DFT results

According to PBEsol, PbMg2ZnSeTe3 (Amm2) has a lowest ω_opt(Γ) (< 0 if imaginary) of 37.69 cm^-1. At the HSE06 level, Ba2Y2O5 (barium yttrium oxide) (C2/m) (under uniaxial strain of -4.5% in the [100] direction) shows a calculated E_g^dir of 4.312 eV.